DFT results

Task: estimate the DFT-LDA result for C11b Cr2Al [I4/mmm] (+0.5% uniaxial strain along [001]).
Answer: density of states within about 0.2 eV of the Fermi energy 0.831 states/eV per atom, Fermi-surface average of v$_F$ 2.828 10⁵ m/s, E$_{strained}$ − E$_{unstrained}$ 0.233 meV atom⁻¹ and axial stress under uniaxial loading (tensile positive) 1.258 GPa

Task: estimate the AM05+U result for cubic Ir$_4$ScMg [#216].
Answer: density of states within about 0.2 eV of the Fermi energy 0.902 states/eV per atom

Q: What does WC give for tetragonal TaTi$_4$C$_5$ [#87] (external pressure of 15 GPa)?
A: The density of states within about 0.2 eV of the Fermi energy is 0.218 states/eV per atom.

Task: estimate the GGA-PBEsol result for orthorhombic Bi$_2$CoLa$_4$ [#65].
Answer: density of states within about 0.2 eV of the Fermi energy 0.761 states/eV per atom, polycrystalline shear modulus in the Voigt-Reuss-Hill approximation 22.74 GPa, E$_{VRH}$ 59.33 GPa, total energy with respect to the I4/mmm structure 37.62 meV atom⁻¹, isotropic Poisson ratio (VRH) 0.304 and longitudinal sound speed in the polycrystalline material 3.114 km s⁻¹

Q: What does PBEsol+SOC give for YTiF6 [Fm-3m]?
A: The density of states within about 0.2 eV of the Fermi energy is 0.891 states/eV per atom, the largest local magnetic moment (spin contribution) is 0.879 μB and the maximum absolute m$_{orb}$ over all atomic sites is 0.072 μB.

Task: estimate the r2SCAN meta-GGA result for hexagonal MoWCd$_2$N$_4$ [#187].
Answer: density of states within about 0.2 eV of the Fermi energy 0.112 states/eV per atom

Q: What does GGA-PBEsol give for Mg2ZrNi4Ge [P4/mmm]?
A: The density of states within about 0.2 eV of the Fermi energy is 0.607 states/eV per atom, the polycrystalline shear modulus in the Voigt-Reuss-Hill approximation is 38.22 GPa, the E$_{VRH}$ is 104.5 GPa, the C$_{11}$ is 213.9 GPa, the C$_{12}$ is 61.61 GPa and the C$_{13}$ is 121.7 GPa.

Q: What does GGA-PBEsol give for trigonal ZrNbSTe$_3$ [#156]?
A: The density of states within about 0.2 eV of the Fermi energy is 0.742 states/eV per atom.

Task: estimate the PBEsol+SOC result for hexagonal TiBiO$_3$ [#194] (in the GdTiO$_3$ lattice).
Answer: density of states within about 0.2 eV of the Fermi energy 0.541 states/eV per atom

Task: estimate the WC result for trigonal NbTaVN$_3$ [#156].
Answer: density of states within about 0.2 eV of the Fermi energy 0.595 states/eV per atom

Q: What does SCAN give for Cu2Al3 [P-3m1] (+0.8% uniaxial strain along [1-100])?
A: The density of states within about 0.2 eV of the Fermi energy is 0.240 states/eV per atom.

Task: estimate the HISS result for cubic Os$_2$Sc [#227].
Answer: density of states within about 0.2 eV of the Fermi energy 0.686 states/eV per atom, C$_{11}$ 228.9 GPa, C$_{12}$ 289.9 GPa and C$_{44}$ 74.46 GPa

Task: estimate the GGA-PBEsol result for Zr6NiIn2 [P-62m].
Answer: density of states within about 0.2 eV of the Fermi energy 1.279 states/eV per atom

Task: estimate the M11-L result for A15 Mo$_3$Si (-3% [001] uniaxial strain) (remark: doubtful).
Answer: density of states within about 0.2 eV of the Fermi energy 0.438 states/eV per atom

Q: What does GGA-PBEsol give for cubic NiF$_3$ [#221]?
A: The density of states within about 0.2 eV of the Fermi energy is 1.141 states/eV per atom, the Fermi-surface average of v$_F$ is 1.986 10⁵ m/s, the polycrystalline shear modulus in the Voigt-Reuss-Hill approximation is 55.61 GPa, the E$_{VRH}$ is 143.7 GPa, the C$_{11}$ is 275.0 GPa and the C$_{12}$ is 34.81 GPa.

Task: estimate the HSE06+D3(BJ) result for hexagonal Nb$_2$WS$_4$Se$_2$ [#187].
Answer: density of states within about 0.2 eV of the Fermi energy 0.457 states/eV per atom

Q: What does LDA (VWN) give for In3Sn [P63/mmc] (remark: doubtful)?
A: The density of states within about 0.2 eV of the Fermi energy is 0.481 states/eV per atom.

Q: What does MVS give for Co2TiSi2 [I4/mmm]?
A: The density of states within about 0.2 eV of the Fermi energy is 0.552 states/eV per atom.

Task: estimate the r2SCAN meta-GGA result for tetragonal RuLaGe [#129].
Answer: density of states within about 0.2 eV of the Fermi energy 0.775 states/eV per atom

Q: What does WC give for cubic CoNi$_2$Ge [#216]?
A: The density of states within about 0.2 eV of the Fermi energy is 1.127 states/eV per atom and the Fermi-surface average of v$_F$ is 1.978 10⁵ m/s.

Q: What does DFT-LDA give for hexagonal MnHfC [#189]?
A: The density of states within about 0.2 eV of the Fermi energy is 0.512 states/eV per atom.

Q: What does GGA-PBEsol give for orthorhombic Al$_2$Zn$_3$Y [#65]?
A: The density of states within about 0.2 eV of the Fermi energy is 0.453 states/eV per atom.

Q: What does r2SCAN meta-GGA give for orthorhombic Cu$_2$Cd$_3$O$_5$ [#71]?
A: The density of states within about 0.2 eV of the Fermi energy is 0.238 states/eV per atom.

Q: What does AM05 give for cubic Ir$_2$ZnGe [#225]?
A: The density of states within about 0.2 eV of the Fermi energy is 0.412 states/eV per atom and the Fermi-surface average of v$_F$ is 3.468 10⁵ m/s.